{"compound": "Ba3SiO5", "space_group": "I4/mcm", "system": "Re substituting for Si, 1 in 4", "method": "DFT (LDA)", "net spin moment of the cell [μB]": 1, "largest spin moment on one atom [μB]": 0.574}
{"compound": "α-anhydrous magnesium chloride", "method": "rev-vdW-DF2", "hole mass (harmonic mean over directions) [m_e]": 1.221}
{"compound": "CaY2Cu6", "space_group": "P6/mmm", "system": "(10-10) face, 6.3 Å thick film", "method": "DFT (r2SCAN)", "mean distance to the nearest neighbour [Å]": 2.590, "distance between the film's outermost nuclei [Å]": 4.216, "shortest distance between two atoms [Å]": 2.419}
{"compound": "Nb3MoS7Se", "space_group": "R3m", "system": "neutral Nb vacancy (site 3 of 3), 36-atom cell", "method": "r2SCAN+rVV10", "mean outward shift of the defect site's first shell of neighbours [Å]": 0.406, "largest shift of a host atom [Å]": 1.083}
{"compound": "Hf2Ir6B", "space_group": "Fm-3m", "method": "DFT (PBEsol)", "volume [Å³/atom]": 14}
{"compound": "La2Pd6Al", "space_group": "P-3m1", "system": "(10-10) surface, 14.9 Å film", "method": "DFT (PBEsol)", "work function [eV]": 3.4}
{"compound": "Hf2Pt2GaBi", "space_group": "I-42d", "method": "PET-OMAD-S (machine-learned potential)", "energy of formation [eV/atom]": -0.8}
{"compound": "SiAs (silicon monoarsenide)", "system": "neutral As(Si) defect (site 2 of 3) in a sheet, simulation box of 36 atoms", "method": "hybrid DFT (HSE06)", "work function [eV]": 4.2}
{"compound": "TaRh2", "space_group": "Cmcm", "system": "(001) face, 7.8 Å thick film", "method": "r2SCAN+SOC", "work function [eV]": 4.6}
{"compound": "La3CrAlS7", "space_group": "P63", "system": "neutral V(S) defect (site 3 of 3), simulation box of 24 atoms", "method": "DFT (r2SCAN)", "largest shift of a host atom [Å]": 0.350}
{"compound": "Ca2In2Bi3", "system": "(001)-oriented film, approximately 10 Å in thickness, {0001}-oriented with respect to the parent hexagonal axes", "method": "DFT (r2SCAN)", "work function [eV]": 4.1}
{"compound": "YCuSTe", "space_group": "P21/c", "system": "(010) face, 7.4 Å thick film", "method": "DFT (PBEsol)", "ionization energy [eV]": 5.1}
{"compound": "Ca2Pd6Ga", "space_group": "C2/m", "method": "hybrid DFT (HSE06)", "calculated band gap [eV]": 0.0}
{"compound": "Nb4SiBi2", "space_group": "I4/mcm", "method": "r2SCAN+SOC", "density of states within about 0.4 eV of the Fermi level [states/eV per atom]": 0.558}
{"compound": "Zr6RhBi2", "space_group": "P-62m", "method": "DFT (LDA)", "density of states within about 0.4 eV of the Fermi level [states/eV per atom]": 0.888}
{"compound": "YCo2Ge2", "space_group": "Cmme", "method": "HISS", "density of states within about 0.4 eV of the Fermi level [states/eV per atom]": 0.408}
{"compound": "NbMoGe4", "space_group": "C2/m", "system": "(100) face, 12.5 Å thick film", "method": "HSE03", "calculated band gap [eV]": 0.0}
{"compound": "NbMo4", "space_group": "I4/m", "system": "(101) face, 8.6 Å thick film", "method": "DFT (r2SCAN)", "work function [eV]": 3.8}
{"compound": "MnPd4Al5", "space_group": "P4/mmm", "method": "DFT (PBEsol)", "energy of formation [eV/atom]": -0.8}
{"compound": "Co4In4Sn2BiSb", "space_group": "Pm", "method": "DFT (PBEsol)", "longitudinal speed of sound in a polycrystal [km/s]": 4.062, "transverse speed of sound in a polycrystal [km/s]": 2.033, "elastic Debye temperature [K]": 252.4}
{"compound": "Fe (elemental iron)", "space_group": "Fm-3m", "system": "(001) face, 3.4 Å thick film", "measured": "Fe (bcc, Im-3m): work function = 4.68 eV (single crystal, (001) face)", "method": "DFT (LDA)", "work function [eV]": 5.1}
{"compound": "TiNbFe4", "space_group": "F-43m", "method": "PBEsol+DMFT", "largest lasting moment of a d shell in the paramagnet [μB]": 0.819, "largest instantaneous moment of a d shell [μB]": 1.996}
{"compound": "TaNbMoP3", "space_group": "Amm2", "method": "r2SCAN+rVV10", "density of states within about 0.4 eV of the Fermi level [states/eV per atom]": 0.286}
{"compound": "Ta6Ru7", "space_group": "R-3m", "method": "DFT (PBEsol)", "lowest optical phonon at the zone centre (negative if imaginary) [cm⁻¹]": -63.02}